First-principles data

When YNi4In (F-43m) is calculated with MS-B86bl, the DOS within ~0.4 eV of EF is 0.760 states/eV per atom.
When HgAuCsTeSe (Aem2, orthorhombic) (1 + 1 superlattice) is calculated with PET-OMat-S (machine-learned potential), the E_form is -0.53 eV per atom.
When Y2ZnAl (P4/mmm) is calculated with DFT (PBEsol), the E_form is -0.41 eV per atom.
When Fe7ZrHf (Cm, monoclinic) (1 + 1 superlattice) is calculated with DFT (PBEsol), the average distance from Zr to its 16 nearest neighbors is 2.873 angstrom and the average distance from Hf to its 16 nearest neighbors is 2.870 angstrom.